DFT results

* silicon carbide (F-43m, cubic), relaxed [100] tensile loading at a fixed hydrostatic pressure of −2 GPa, stress and strain measured from equilibrium at that pressure: HSE06 on r2SCAN geometries (remark: not checked against measurements) tensile σ_ideal (estimated at r2SCAN ε_peak) 103.1 GPa
* molybdenum (Im-3m, cubic), ordered alloy formed by replacing 1 out of every 16 Mo atoms with Cr, uncharged Mo15Cr ordered cell, symmetry Pm-3m, pulled along [100] under uniaxial stress: DFT-PBEsol (remark: not checked against measurements; earlier instabilities weren't tested) ideal tensile strength (first maximum of the true stress) 28.9 GPa, engineering tensile strain at peak stress 11.8 %, ideal tensile strength change (σ_alloy − σ_host)/σ_host -4.0 %
* aluminum arsenide (F-43m, cubic), relaxed [111] tensile loading at a fixed hydrostatic pressure of −2 GPa, stress and strain measured from equilibrium at that pressure: RPBE (remark: not checked against measurements) ideal tensile strength (first maximum of the true stress) 9.80 GPa, engineering tensile strain at peak stress 15 %
* nickel (Fm-3m, cubic), under uniaxial tension along [100], all other stress components relaxed: DFT-r2SCAN (remark: the same calculation in PBEsol missed its lab check; in PBEsol an instability sets in before the peak) ideal tensile strength (first maximum of the true stress) 39.7 GPa
* zirconium nitride (Fm-3m, cubic), relaxed [111] tensile loading at a fixed hydrostatic pressure of 4 GPa, with the pressurized crystal as the stress and strain reference: DFT-PBEsol (remark: not checked against measurements; in r2SCAN an instability sets in before the peak) ideal tensile strength (first maximum of the true stress) 98.5 GPa, engineering tensile strain at peak stress 42.5 %
* ruthenium (P6_3/mmc, hexagonal), ordered alloy formed by replacing 1 out of every 16 Ru atoms with Be, Ru15Be (P-6m2), uncharged cell, stretched in the [0001] direction with all other strains free to relax: RPBE (remark: not checked against measurements; earlier instabilities weren't tested; the pure host has one before its peak) ideal tensile strength (first maximum of the true stress) 30.1 GPa, engineering tensile strain at peak stress 12.5 %, ideal tensile strength change (σ_alloy − σ_host)/σ_host -24.3 %
* Mn_Cu substitutional defect at the Σ5(210)[001] STGB in fcc Cu, 1 Mn per 0.14 nm² of GB, tension ⊥ GB, 0 K, fixed lateral cell, 30-site bicrystal, min. lateral size 3.6 Å, GB–GB distance 12 Å: RPBE (remark: not checked against measurements; usually a few % past an instability) ideal strength in tension, taken as the highest normal stress 15.0 GPa
* vanadium nitride (Fm-3m, cubic), under uniaxial tension along [111], all other stress components relaxed: RPBE (remark: the same calculation in r2SCAN missed its lab check; in r2SCAN the structure is unstable, or nearly so, even before it's strained; another distortion may set in much earlier; earlier instabilities weren't tested) ideal tensile strength (first maximum of the true stress) 99.6 GPa